Computed values

- H-terminated Si(001)-(2×1) with rebonded SB steps, reaction GeH2(g) + H* → GeH3* (insertion in a surface bond) at a surface Si atom that is rebonded to a step, lateral cell area of 4.73 nm²: transition-state theory on ωB97M-V//r2SCAN+rVV10 (remark: not checked against measurements) log10 of the rate of crossing the barrier in s⁻¹ (from the gas at 1 Torr, per free site, 600 °C) 4.4, log10 of the rate of crossing the barrier in s⁻¹ (from the gas at 1 Torr, per free site, 800 °C) 4.1, log10 of the rate of crossing the barrier in s⁻¹ (from the gas at 1 Torr, per free site, 1000 °C) 3.9, log10 of the rate constant of crossing the barrier in s⁻¹ (from the adsorbed state, 400 °C) 9.5, log10 of the rate constant of crossing the barrier in s⁻¹ (from the adsorbed state, 600 °C) 10.3, log10 of the rate constant of crossing the barrier in s⁻¹ (from the adsorbed state, 800 °C) 10.8
- α-cristobalite SiO2(101) with 4.9 single silanols per nm², etch step (*O)2Si(OH)2 + HCOOH(g) → (*O)Si(OCHO)(OH)2 + *OH (HCOOH breaking the Si-O back bond; once the site has reacted with 1 H2O), 1.63 nm² cell: transition-state theory on HSE06-D3(BJ)//r2SCAN+rVV10 with a CCSD(T) cluster correction (remark: r2SCAN+rVV10 missed its lab check on barriers) log10 of the rate of crossing the barrier in s⁻¹ (from the gas at 1 Torr, per free site, 250 °C) -6.9, log10 of the rate of crossing the barrier in s⁻¹ (from the gas at 1 Torr, per free site, 600 °C) -3.9, log10 of the rate constant of crossing the barrier in s⁻¹ (from the adsorbed state, 25 °C) -13.0, log10 of the rate constant of crossing the barrier in s⁻¹ (from the adsorbed state, 250 °C) -2.2, log10 of the rate constant of crossing the barrier in s⁻¹ (from the adsorbed state, 600 °C) 3.5